formula	space group	system	theory	remark	result
TaNbSi	-	(110) film, about 9 Å thick ({112} on the underlying tetragonal axes)	r²SCAN	-	density of states within about 0.2 eV of the Fermi level 0.687 states/eV per atom
(100)-oriented CuAl₈ surface	I4/mmm	8.4 Å film	PBEsol	-	density of states within about 0.2 eV of the Fermi level 0.367 states/eV per atom
(10-10)-oriented TaNiSi surface	P-62m	10.6 Å film	HISS	-	density of states within about 0.2 eV of the Fermi level 0.372 states/eV per atom
SrAgIn₂Sn	I4mm	-	BEEF-vdW	-	density of states within about 0.2 eV of the Fermi level 0.224 states/eV per atom
MoCr2	P63/mmc	(10-10) surface, 4.1 Å film	TM	-	density of states within about 0.2 eV of the Fermi level 1.413 states/eV per atom
(010)-oriented HfTiNi₂ surface	P2₁/m	4.0 Å film	LDA	-	density of states within about 0.2 eV of the Fermi level 1.052 states/eV per atom
(100)-oriented Co₃Ga surface	I4/mmm	5.4 Å film	HSE06	-	density of states within about 0.2 eV of the Fermi level 0.264 states/eV per atom; spin polarisation near the Fermi level -5.95 %; largest spin moment on one atom 2.003 μB
Ba₃Sr₂Pd	Immm	-	OFR2	-	density of states within about 0.2 eV of the Fermi level 1.028 states/eV per atom
(001)-oriented Ga₂Al surface	P4/mmm	18.4 Å film	LDA	-	density of states within about 0.2 eV of the Fermi level 0.343 states/eV per atom
MgCu5	C2/m	-	LDA	-	density of states within about 0.2 eV of the Fermi level 0.313 states/eV per atom
Fe5Co6Ga	Immm	(001) surface, 6.0 Å film	PBEsol	-	density of states within about 0.2 eV of the Fermi level 0.880 states/eV per atom; spin polarisation near the Fermi level -48.57 %; largest spin moment on one atom 2.881 μB
Ir₃Sn₄	R-3m	-	PBEsol	-	density of states within about 0.2 eV of the Fermi level 0.414 states/eV per atom; shear modulus (Hill average) 55.21 GPa; Young's modulus (Hill average) 147.7 GPa; elastic constant C11 200.9 GPa; elastic constant C12 131.9 GPa; elastic constant C13 112.7 GPa
(100)-oriented TiNbGe₂Si₂ surface	C2	6.4 Å film	PBEsol	-	density of states within about 0.2 eV of the Fermi level 0.568 states/eV per atom
LaAg2Zn2	-	(100) film, about 8 Å thick (on the ordered crystal's own axes), with Hg for the outermost Ag	LDA	doubtful	density of states within about 0.2 eV of the Fermi level 0.650 states/eV per atom
ScAuAg	-	(110) thin film, about 7 Å thick, with Pd for the outermost Ag	PBEsol	-	density of states within about 0.2 eV of the Fermi level 0.656 states/eV per atom
(101)-oriented Mg₈Bi surface	I4/mmm	12.1 Å film	optB86b-vdW	-	density of states within about 0.2 eV of the Fermi level 0.494 states/eV per atom
(11-20)-oriented WTiSiC₃ surface	P3m1	9.5 Å film	r²SCAN	-	density of states within about 0.2 eV of the Fermi level 0.287 states/eV per atom
(101)-oriented Nb₄AlB surface	P4/mcc	5.8 Å film	r²SCAN	-	density of states within about 0.2 eV of the Fermi level 0.844 states/eV per atom
HfPtPd₂	-	(100) thin film, about 10 Å thick ({110} on the underlying tetragonal axes)	LDA	-	density of states within about 0.2 eV of the Fermi level 0.381 states/eV per atom
Y3PtAl3Si2	P-62m	(10-10) surface, 5.9 Å film	r²SCAN	-	density of states within about 0.2 eV of the Fermi level 0.311 states/eV per atom
(001)-oriented Cr₂Rh₃Pt₄ surface	C2/m	15.3 Å film	LDA	not the ground state	density of states within about 0.2 eV of the Fermi level 1.531 states/eV per atom; spin polarisation near the Fermi level 20.60 %; largest spin moment on one atom 2.458 μB
(110)-oriented Ta₈Co surface	I4/mmm	13.5 Å film	HISS	-	density of states within about 0.2 eV of the Fermi level 0.627 states/eV per atom
Au5Cu6Zn	Immm	(001) surface, 11.8 Å film	HSE06	doubtful	density of states within about 0.2 eV of the Fermi level 0.269 states/eV per atom
(110)-oriented Hf₂Au₃Cu surface	P4mm	9.8 Å film	HSE06	doubtful	density of states within about 0.2 eV of the Fermi level 0.200 states/eV per atom